DFT results

With r2SCAN+rVV10, we obtain for tetragonal Y₄SbSe₃ (space group I4/mmm) an interband ε2 (3 eV) of 4.1 and an interband ε2 (5 eV) of 7.2. Calculations on rhombohedral zinc chromium oxide Zn₃Cr₃O₈ (space group R3̄m) with r2SCAN+U yield an interband ε2 (0.5 eV) of 10, an interband ε2 (0.75 eV) of 1.5, an interband ε2 (1 eV) of 1.4, an interband ε2 (1.25 eV) of 1.3, an interband ε2 (1.5 eV) of 0.66 and an interband ε2 (2 eV) of 0.40. Calculations on tetragonal calcium lanthanum telluride CaLa₄Te₅ (space group I4/m) with r2SCAN+rVV10 yield an interband ε2 (0.5 eV) of 22, an interband ε2 (0.75 eV) of 6.1, an interband ε2 (1 eV) of 3.1, an interband ε2 (1.25 eV) of 2.5, an interband ε2 (1.5 eV) of 2.4 and an interband ε2 (2 eV) of 3.2. Calculations on rhombohedral mercury platinum oxide HgPtO₂ (space group R3̄m) with DFT (r2SCAN) yield an interband ε2 (3 eV) of 6.9 and an interband ε2 (5 eV) of 6.2.